First-principles data

Cs6Cu7Cd8Bi31 in #146, element: Cs | a learned potential, harmonic, on a structure that the potential relaxed and DFT didn't | lowest optical phonon at Γ (negative if imaginary) by a learned potential: 10 cm⁻¹ | highest phonon at Γ without the LO shift by a learned potential: 182 cm⁻¹ | lowest phonon among the waves that double the cell (negative if imaginary) by a learned potential: 8 cm⁻¹ | most imaginary phonon (negative, or 0 if there is none) by a learned potential: 0 cm⁻¹ | top of the phonon spectrum by a learned potential: 182 cm⁻¹ | mean phonon frequency by a learned potential: 76 cm⁻¹